DFT results

r2SCAN predicts that FeMgSc2 (I4/mmm) has a G-modulus of 28 GPa and a Young's modulus of elasticity of 72 GPa. r2SCAN predicts that lutetium oxide (Pnma) has a density of 10.10 g/cm3 and an atomisation energy per atom of 7.24 eV per atom. Experimentally, Lu2O3 (phase not stated) has a density of 9.42 g/cm³ (cubic). r2SCAN gives TmB12C2 (Immm) a heat of formation of -0.16 eV per atom. r2SCAN predicts that Al2W3N6 (Cm) has a heat of formation of -0.95 eV per atom. r2SCAN predicts that NiCrSi (Cmcm) has a B_0 of 169 GPa. r2SCAN gives In2RhCo(111) (Fm-3m) a work function Φ of 4.23 eV. r2SCAN predicts that the (001) surface of Fe3CuAl6 (P4/mmm) has a surface energy σ of 1.45 J/m2. r2SCAN gives Ti3AlN5 (P63/mmc) an atomic volume of 13.5 Å³/atom. r2SCAN predicts that PdCu4O5 (P42/m) has a mean linear thermal expansion coefficient at room temperature within the full quasi-harmonic approximation (r2SCAN) of 5.4 ppm/°C, a fraction of the positive contribution to thermal expansion canceled by modes with negative Grüneisen parameters at room temperature (r2SCAN) of 7 %, a lowest principal thermal expansivity at room temperature from r²SCAN of 3.6 ppm/°C and a largest principal value of the r²SCAN thermal expansion tensor at room temperature of 6.2 ppm/°C. r2SCAN gives Ga4CrGe (P2221) a magnetic moment per atom of 0.00 μ_B/atom. r2SCAN predicts that NbZrO3N(11-1) (P21) has a surface energy σ of 1.35 J/m2. r²SCAN+U+rVV10 gives NiCo2SnO6 (P-1) a heat of formation of -1.35 eV per atom. r2SCAN predicts that Cu2Au4O3 (P-3m1) has a density of 13.24 g/cm3, a formation energy with respect to competing phases of 35 meV/atom, an atomisation energy per atom of 3.69 eV per atom and a density of states at the Fermi energy of 0.24 per eV per atom. r2SCAN predicts that strontium carbonate (P-62m) has a magnetic moment per atom of 0.00 μ_B/atom. optB86b-vdW gives Zn2InAlSeS4 (R3m) a calculated E_gap of 1.00 eV. HSE06 predicts that WTi2Al3La4Ba2O18 (P1) has a heat of formation of -3.17 eV per atom. HSE06 without dispersion (on r²SCAN+D4's structures) predicts that S4O12 (P-421c) (scheme: MBD, parts: molecules) has a lattice energy (HSE06, no dispersion correction) of -1.8 kJ mol⁻¹. r2SCAN gives Ni2Mn3N (P4132) a magnetic moment per atom of 0.81 μ_B/atom. r2SCAN predicts that CuLa2SiN4 (P4mm) has a heat of formation of -0.93 eV per atom. r2SCAN predicts that Al2Au5SrAs (I4mm) has a density of 11.34 g/cm3, a formation energy with respect to competing phases of 101 meV/atom, an atomisation energy per atom of 3.69 eV per atom and a density of states at the Fermi energy of 0.25 per eV per atom. AFQMC on cohesion (against r²SCAN) gives MgB2C2 (Pnnm) an AFQMC correction to the cohesive energy of -0.17 eV per atom. r²SCAN+rVV10 gives Bi4Al4Sc (P4/mmm) (remark: the magnetic order is undecided) a magnetic moment per atom of 0.06 μ_B/atom. r2SCAN predicts that Mn2ReGeC(100) (P4/mmm) has a surface energy σ of 1.08 J/m2. r2SCAN predicts that CoTaSi2 (P1) (remark: the magnetic order is undecided) has a magnetic moment per atom of 0.00 μ_B/atom. HSE06 predicts that NiAlBO4 (Pnma) has a calculated minimum direct band gap of 5.59 eV, a density of 4.45 g/cm3 and a formation energy with respect to competing phases of -12 meV/atom. r2SCAN gives KMnMoO4F (Pna21) an E(lowest non-altermagnetic order) − E(lowest altermagnetic order) of -0.6 meV per magnetic atom. r2SCAN predicts that BeTaB (P-6m2) has a G-modulus of 239 GPa and a Young's modulus of elasticity of 546 GPa. r2SCAN gives WIn2O5 (P21/c) a magnetic moment per atom of 0.00 μ_B/atom. r²SCAN+rVV10 gives RuSnTeO7 (P21/c) a highest magnetic moment on any atom of 0.95 Bohr magnetons, a magnetization of 0.00 T and a ferromagnetic stabilization energy relative to the lowest competing magnetic order of -171.7 meV per magnetic atom. r²SCAN+rVV10 predicts that TiVO7N (P21/c) has a calculated E_gap of 2.45 eV. r2SCAN gives Ca2MoO4 (Pbam) a highest magnetic moment on any atom of 1.08 Bohr magnetons, a magnetization of 0.26 T and a ferromagnetic stabilization energy relative to the lowest competing magnetic order of 3.5 meV per magnetic atom. r²SCAN+U predicts that WRuO4 (P21212) has a magnetic moment per atom of 0.00 μ_B/atom.